Simulation summary

With strained cells' stresses (r2SCAN), we obtain for orthorhombic WO₃ (Pbcm, no. 57) a longitudinal modulus, as AMSET was given it of 100 GPa.

With strained cells' stresses (r2SCAN), we obtain for orthorhombic CuAuWTe₄ (Ama2, no. 40) a longitudinal modulus, as AMSET was given it of 36 GPa.

Calculations on orthorhombic ordered GeSe₀.₅S₀.₅ (Pmc2₁, no. 26) with strained cells' stresses (r2SCAN+rVV10) yield a longitudinal modulus, as AMSET was given it of 59 GPa.

Calculations on monoclinic ordered Sn₀.₅Ge₀.₅S (P2₁/c, no. 14) (temperature: 600, bands: hse06, carriers: electrons, doping: 19) with strained cells' stresses (r2SCAN+rVV10) yield a longitudinal modulus, as AMSET was given it of 62 GPa.